Computed values

Crystal & Space group & Functional & Result \\
\hline
triclinic C$_{11}$H$_{17}$CdCl$_2$N$_3$ & P$\bar{1}$ & r2SCAN+rVV10 & E$_{hull}$ 161 meV per atom; E$_{coh}$ 4.40 eV per atom; calculated density 1.84 g/cm^3 \\
ZrTiPd2Cu2In2 & P-4m2 & r2SCAN meta-GGA & shear modulus G 40.8 GPa; elastic modulus (E) 112 GPa; Poisson's coefficient ν 0.37; calculated density 8.96 g/cm^3; bulk modulus (K) 143 GPa; universal anisotropic index 3.0 \\
α-MnO(OH) & - & r2SCAN+U & C$_{44}$ 43.2 GPa; C$_{55}$ 52.6 GPa; C$_{66}$ 51.8 GPa \\
orthorhombic Ba$_2$AgZrSe$_5$ & Cmc2$_1$ & r2SCAN+rVV10 & per-atom electron population of the occupied Ag(4d) states 9.7; centroid of the occupied Ag 4d PDOS (E$_F$ = 0) -3.90 eV; per-atom electron population of the occupied Ba(5p) states 6.0; centroid of the occupied Ba 5p PDOS (E$_F$ = 0) -12.46 eV; per-atom electron population of the occupied Zr(4d) states 2.6; per-atom electron population of the occupied Se(4p) states 4.9 \\